Q: What does r2SCAN give for tetragonal CaMg6Ga2 (P4/mmm, tetragonal)?
A: The Fermi-level DOS projected onto Ca 3d orbitals (per eV per Ca atom) is 0.31, the Fermi-level DOS projected onto Ga 4s orbitals (per eV per Ga atom) is 0.045 and the Fermi-level DOS projected onto Ga 4p orbitals (per eV per Ga atom) is 0.48.

Task: estimate the r2SCAN result for orthorhombic Sc7Sn3C2 (Cmmm, orthorhombic).
Answer: Fermi-level DOS projected onto Sc 3d orbitals (per eV per Sc atom) 0.64, Fermi-level DOS projected onto Sn 5s orbitals (per eV per Sn atom) 0.010, Fermi-level DOS projected onto Sn 5p orbitals (per eV per Sn atom) 0.072 and Fermi-level DOS projected onto C 2p orbitals (per eV per C atom) 0.028

Q: What does r2SCAN give for tetragonal LaPtGa6 (P4/mmm, tetragonal)?
A: The Fermi-level DOS projected onto La 5d orbitals (per eV per La atom) is 0.36, the Fermi-level DOS projected onto La 4f orbitals (per eV per La atom) is 0.16, the Fermi-level DOS projected onto Pt 5d orbitals (per eV per Pt atom) is 0.10, the Fermi-level DOS projected onto Ga 4s orbitals (per eV per Ga atom) is 0.059 and the Fermi-level DOS projected onto Ga 4p orbitals (per eV per Ga atom) is 0.22.

Q: What does r2SCAN give for tetragonal MnNi2AgN (P4/mmm, tetragonal)?
A: The Fermi-level DOS projected onto Mn 3d orbitals (per eV per Mn atom) is 0.11, the Fermi-level DOS projected onto Ni 3d orbitals (per eV per Ni atom) is 0.57, the Fermi-level DOS projected onto Ag 4d orbitals (per eV per Ag atom) is 0.024 and the Fermi-level DOS projected onto N 2p orbitals (per eV per N atom) is 0.14.